First-principles data

melt-quenched amorphous InGaZnO4 (quench rate 3 K/ps), O atom (bonded to 1 In and 3 Zn; 3.65 Å from the defect) at an O vacancy (charge +2; the missing O was bonded to 1 In, 2 Ga and 1 Zn; nearest metals In at 2.2 Å, Zn at 2.4 Å, Ga at 2.5 Å, Ga at 2.8 Å and In at 3.1 Å) / r2SCAN meta-GGA (remark: not checked against measurements; a learned potential made the glass; without the cell's charged background, about 0.2 eV higher per unit of positive charge; with the core hole its sign may differ) / initial-state O 1s binding-energy shift (relative to its element's mean in the defect-free film): 0.03 eV / initial-state O 1s binding-energy shift (relative to the same atom without the defect): 0.13 eV